RPBE on r2SCAN geometries predicts that Mn solute in VN [P-6m2] (rich limits set by the pure elements or spontaneous vacancies, ignoring other compounds) (remark: the same calculation in r2SCAN missed its lab check) has an activation energy for V-vacancy-mediated diffusion at equilibrium under V-rich conditions, referenced to the most stable site of 6.24 eV and an equilibrium activation energy Q for diffusion via V vacancies in the N-rich limit, measured from its lowest-energy site of 4.29 eV.
PBEsol on r2SCAN geometries predicts that dissolved Be in V2N [P-31m] (rich limits set by the pure elements or spontaneous vacancies, ignoring other compounds) (remark: the same calculation in r2SCAN missed its lab check; this route is in doubt) has an activation energy for V-vacancy-mediated diffusion at equilibrium under V-rich conditions, referenced to the most stable site of 5.42 eV and an equilibrium activation energy Q for diffusion via V vacancies in the N-rich limit, measured from its lowest-energy site of 3.52 eV.